Computed values

At the r2SCAN+D4 level, CdSbS2Br (C2/m) shows an electron density-of-states effective mass of 1.17 m₀, a minimum interband spacing to the next-higher band over near-edge electron states of 0.35 eV, a lightest principal electron mass of 0.19 m₀, an effective electron mass mn* in the direction of largest mass of 3.82 m₀, a splitting between the lowest and next conduction bands at the conduction band minimum of 0.69 eV and a hole density-of-states effective mass of 2.54 m₀.

At the r2SCAN meta-GGA level, Nb2Tc3Fe (P4/mmm) shows a mass density of 9.77 g cm⁻³, a cohesive energy of 6.23 eV/atom and an electronic DOS g(EF) of 0.762 per eV per atom.

At the r2SCAN+rVV10 level, Lu2SnC MAX phase shows a magnetic moment per atom of 0.00 μB per atom.

According to r2SCAN meta-GGA, VReSi4 (F222) has a maximum zone-center phonon frequency without the nonanalytic correction of 451 1/cm, a minimum optical vibrational frequency of 175 1/cm and a root mean square phonon frequency ω_rms of 300 1/cm.

According to phonons alone in r2SCAN, at 300 K, MgNi2Si (Fm-3m) has an electron λ_mfp (300 K, r2SCAN) of 10.7 nm.

According to r2SCAN meta-GGA, rock-salt BaO (Fm-3m) has a magnetic moment per atom of 0.00 μB per atom.

According to r2SCAN meta-GGA, NaInS2 (I-42d) has a mass density of 3.16 g cm⁻³, an energy relative to competing phases of 38 meV atom⁻¹ and a cohesive energy of 3.41 eV/atom.

At the DFT (PBEsol) level, SrCaPt (F-43m) shows an intrinsic resistivity at 300 K of 17.4 micro-ohm cm.

At the r2SCAN meta-GGA level, Y3ZrC2H4 (P-3m1) shows a ΔEf of -0.73 eV/atom.

According to an optimally tuned hybrid with spin-orbit coupling, TlBa2NbO6 (Fm-3m) has a calculated bandgap of 4.01 eV.

At the r2SCAN+rVV10 level, AgPbOBr (P4/nmm) shows a lowest optical phonon frequency at Γ of 24 1/cm, a max. Gamma-point phonon frequency (incl. LO/TO splitting) of 475 1/cm and a lowest principal static relative permittivity of 11.77.

At the r2SCAN's bands fitted to HSE06's (with spin-orbit coupling) level, ordered Mg0.5Zn0.5O (I4_1/amd) (temperature: 300, bands: hse06, carriers: holes, doping: 19) shows an Eg used (HSE06+SOC) of 3.75 eV.

At the r2SCAN meta-GGA level, ThGe2N4 (I-4) shows a mean atomic volume of 14.1 Å^3/atom.

At the r2SCAN meta-GGA level, Li6BaAl2 (P-3m1) shows a mass density of 1.82 g cm⁻³ and a cohesive energy of 2.13 eV/atom.

At the r2SCAN+rVV10 level, TlLaCd3Se5 (P3m1) shows a ΔEf of -1.06 eV/atom.

According to r2SCAN+rVV10, K2MoSe4 (P2_1/m) has a lowest optical phonon frequency at Γ of 36 1/cm and a max. Gamma-point phonon frequency (incl. LO/TO splitting) of 366 1/cm.